Formula  Symmetry  System  Functional  Remark  Result
decomposition of the HF adsorbate to F and H adatoms on molybdenum (111)  -  -  non-spin-polarized r²SCAN+rVV10//rev-vdW-DF2  the same calculation in rev-vdW-DF2 missed its lab check; these minima needn't be the lowest  forward barrier from the local minimum just before the transition state 0.113 eV; reverse barrier from the local minimum just after the transition state 1.581 eV
wurtzite GaN  -  Pb substitutional on Ga, energetically preferred configuration in each charge state  HSE06  not checked against measurements  relaxation volume (charge 0) 13.2 Å³; slope of the formation energy with tensile biaxial strain in the (001) plane (charge 0) -238 meV/%; slope of the formation energy with tensile strain under uniaxial stress along [100] (charge 0) -81 meV/%
N2* on TiSi2(131) (C54 phase, Si/Ti termination, cell with a < b < c)  -  -  optB88-vdW//rev-vdW-DF2  the same calculation in rev-vdW-DF2 missed its lab check  adsorption energy (negative if bound) -0.82 eV; formation energy (against NH3(g) and H2(g)) 0.73 eV
Ta6Zn7  #166  relaxed using the r2SCAN functional  PBEsol + Boltzmann transport with a constant mean free path  the same calculation in r2SCAN missed its lab check  apparent carrier density from the size of the mean Hall coefficient at 295 K 0.828 ×10²² cm⁻³; Hall mobility at 295 K per nm of mean free path 2.65 cm²/(V s)
amorphous SiO2 with 1.4 free OH groups per nm²  -  one impact of a neutral 25 eV Ar atom, incident along the normal, aimed at a point 0.1 Å from the highest Si atom, on a line that passes 1.28 Å from O at the top and 1.96 Å from H 0.1 Å above the top, slab at 0 K  r²SCAN molecular dynamics  not checked against measurements; a longer run might end differently; one trajectory, not a mean; a learned potential made the glass  number of the slab's bonds left broken 0.00
bare Ru(0001) slab  -  C atom (bonded to 3 H and C) of intact adsorbed HexSH, adsorbed at an areal density of 0.99/nm²  r²SCAN+rVV10  at best metastable, as a reacted form is lower  shortest bond length C-H 1.09 Å; longest bond length C-H 1.10 Å; bond length C-C 1.52 Å; height above the adsorbate-free surface's top heavy atom 3.6 Å
amorphous Si3N4 surface with 4.3 NH2 nm⁻² and 4.3 NH nm⁻²  -  reaction N-H* + HfCp(NMe2)3 → N-Hf(C5H5)(NMe2)2* + HNMe2 (HfCp(NMe2)3 = (cyclopentadienyl)tris(dimethylamido)hafnium) at a full inhibitor layer of methanesulfonic acid (bound by MeSO3H + NH2* → CH3SO3* + NH3; 3.4 per nm²), 1.16 nm² supercell  optB88-vdW//r²SCAN+rVV10  not checked against measurements; a spectator ligand has slipped on or left its metal; from a constrained structure, not a true saddle; its edge-sharing tetrahedra may be unusually reactive; one patch of a glass that a learned potential made; the slab has a lower form  transition-state energy (relative to the separated reactants) 1.51 eV; activation barrier (from the adsorbed state) 2.53 eV; shift of the transition-state energy by the inhibitor (inhibited less uninhibited surface, each at its best site) 2.12 eV
amorphous HfO2 with 6.7 OH per nm²  -  reaction [C5H9O2]* + HfCp(NMe2)3 → NMe2* + [C5H9O2]Hf(C5H5)(NMe2)2* (HfCp(NMe2)3 = (cyclopentadienyl)tris(dimethylamido)hafnium) at a full inhibitor layer of pivalic acid (bound by tBuCOOH + OH* → C5H9O2* + H2O; 3.3 per nm²), less one molecule per cell,, 1.19 nm² cell  r²SCAN+rVV10  an unconfirmed saddle; one patch of a glass that a learned potential made  Bader charge of the reacting O atom at the transition state -1.28 e; Bader charge of the reacting N atom at the transition state -1.23 e
adsorbate-free Cu(111) surface  -  ordered monolayer of the thiol C11H24OS (R-SH → RS* + ½ H2, R = 11-hydroxyundecyl), grafting density 4.55 molecules/nm², 1 per simulation cell  BEEF-vdW on rev-vdW-DF2 geometries  this kind of calculation missed its lab check; without the metal adatoms that real thiolates bind; such changes were mostly too negative  change in work function on coating -0.60 eV
C-doped puckered SnS monolayer, C on the S sublattice, free-standing  -  -  dielectric-dependent range-separated hybrid r²SCAN  a further charge may be stable  most stable charge with Fermi level in mid gap 0.00 e; highest stable charge 2 e; lowest stable charge -2 e
free-standing (110) film of 8 cation layers cut from zinc blende (F-43m) AlN  -  clean slab, indexed to a 4.4 × 4.4 × 4.4 Å bulk cell  r²SCAN+rVV10  not checked against measurements; the k-mesh can miss a band edge  electron affinity (from the bulk band edge, mean of both faces) 2.58 eV
gaseous Mo(C6H6)(CO)3⁻  -  doublet, anion of: (benzene)tricarbonylmolybdenum  ωB97X-D3(BJ)  -  lowest Hirshfeld spin population on one carbonyl ligand 0.01; highest Hirshfeld spin population on one carbonyl ligand 0.03
the reactant complex of the gas-phase reaction MoO2Cl2 + C6H5OH → MoO2(OC6H5)Cl + HCl  -  singlet; second reactant: a molecular model of a phenolic hydroxyl; surface modeled: an oxidised carbon mask, or a resist  ωB97X-D3(BJ)  -  entropy at 298 K and 1 bar relative to the separated reactants -162.9 J/(mol K); total Hirshfeld charge on the first reactant's atoms -0.12 e
a free-standing (-101) film of 8 cation layers cut from monoclinic (P21/c) Hf0.5Zr0.5O2  -  Hf and Zr in alternate planes, bare  r²SCAN+rVV10  not checked against measurements; the k-mesh can miss a band edge  ionisation energy (mean of both faces) 6.75 eV; electron affinity (mean of both faces) 2.15 eV; computed band gap (counting any surface states) 4.6 eV
encounter complex in the gas-phase protolytic reaction of TaF5 with HCOOH yielding Ta(HCOO)F4 and HF  -  S = 0  ωB97X-D3(BJ)  -  H-F distance (bond that the reaction forms) 1.62 Å; H-F Mayer bond order (bond that the reaction forms) 0.10
Mg-Hf co-doped wurtzite GaN with 16.7% Mg and 16.7% Hf on the cation sites  -  unstressed single-domain crystal, disorder represented by a single Ga32Mg8Hf8N48 quasirandom cell  PBEsol  not checked against measurements  piezoelectric constant e33 1.60 C/m²; piezoelectric constant e31 -0.50 C/m²; piezoelectric constant e15 -0.27 C/m²; piezoelectric constant e31,f of a clamped film -1.23 C/m²
CH3CHNCH3 adsorbed on Ru/Si-terminated CsCl-type RuSi(110)  -  -  detailed balance with unit sticking on r²SCAN+rVV10//rev-vdW-DF2  the same calculation in rev-vdW-DF2 missed its lab check on binding energies  log10 of the desorption rate constant in s⁻¹ (200 °C) 4.5; log10 of the desorption rate constant in s⁻¹ (300 °C) 6.6; log10 of the desorption rate constant in s⁻¹ (400 °C) 8.0
gas-phase dissociation Me2C=CH2 → CH3CCH2 + CH3  -  parent molecule: isobutene  PBE0-D3(BJ)//ωB97X-D3(BJ)  not checked against measurements  bond dissociation energy at 0 K 4.10 eV
amorphous Ga-Zn-O with Ga:Zn = 1:5  -  H atom (neighbours Zn at 1.82 Å (which has 2 O), Zn at 1.83 Å (3 O), Zn at 1.86 Å (3 O); nearest O at 2.83 and 2.91 Å) at an O vacancy holding one H (charge 0; as H on metal; the missing O was bonded to 4 Zn; nearest metals Zn at 1.8 Å, Zn at 1.8 Å, Zn at 2.2 Å, Zn at 2.7 Å and Zn at 3.3 Å)  r2SCAN  a learned potential made the glass; it may ionize in a larger cell; this form is never the stable one in HSE06  net s spin on the atom (in its PAW sphere) 0.003 electrons
intermediate species in Ge–O bond rupture via HCl attack on Ge(OH)3-OGeH3 (a molecular model of GeO2) in aqueous medium  -  3 further explicit waters, etchant at 1 mol/L, its parts already together, associative path; at this point: adduct  ωB97M-V/SMD//B3LYP-D4  -  Ge-O Wiberg bond order (bond to the leaving group) 0.48; intrinsic atomic orbital charge on the central Ge 1.62 e; intrinsic atomic orbital charge on the leaving O -0.79 e; Ge-Cl Wiberg bond order (new bond) 0.58
non-crystalline InGaZnO4  -  O atom (bonded to 2 In and 1 Ga; 3.98 Å from the defect) at interstitial H (charge +1; as a hydroxyl; nearest metals Ga at 2.3 Å, In at 2.7 Å, In at 2.8 Å, Ga at 2.8 Å and In at 3.0 Å)  r2SCAN  such values missed their lab check; a learned potential made the glass; the sign means little, as η is near 1  quadrupole coupling C_Q of ¹⁷O 3.71 MHz; field-gradient asymmetry η 0.97
In-doped Si3Ge (P-4m2, 1.04% of Si sites substituted, 3.8×10²⁰ cm⁻³)  -  ordered alloy, periodic array of neutral dopants, site beside 2 Si and 2 Ge, at the undoped r2SCAN lattice, site symmetry mm2, no spin-orbit coupling  TASK on r²SCAN geometries  the same calculation in HSE06 missed its lab check; another form is close in energy, and other methods may prefer it  computed change in the band gap (undoped host with as many holes in jellium) 0.008 eV; optical effective mass (undoped host with as many holes in jellium) 0.295 m_e; unscreened plasma energy (undoped host with as many holes in jellium) 1.33 eV
ordered In0.125Al0.875N  #8  Bi substitutional on In, alloy with an ordered atomic arrangement  HSE06  -  emission width at 300 K (electron capture at charge +2) 0.64 eV
silylation channel of the gas-phase ZrCl4 + Si2H6 reaction leading to Zr(SiH3)Cl3 + SiH3Cl  -  -  r²SCAN-D4//ωB97X-D3(BJ)  not checked against measurements  activation enthalpy at 298 K (from separated reactants, singlet path) 144.5 kJ/mol